Computed values

## hafnium cobalt germanide (Hf4Co7Ge6) [Im-3m]
DFT (r2SCAN) results
log moment slope with log volume: 4.05
hydrostatic bulk modulus: 174 GPa